1. CaLa₂Se₄ (#227): DFT (PBEsol) lowest optical phonon at the zone centre (negative if imaginary) 27.39 cm⁻¹, mean electronic relative permittivity 5.632, long-wavelength refractive index (mean over directions) 2.373, birefringence (extraordinary less ordinary index) 0.000
2. LaRh2B2C (I4/mmm): hybrid DFT (HSE06) volume 13 Å³ per atom